[HSE06@PBE] InGa₂P₃(1 1 0) surface [#36], 3.9 Å thin film: calculated band-gap energy = 2.91 eV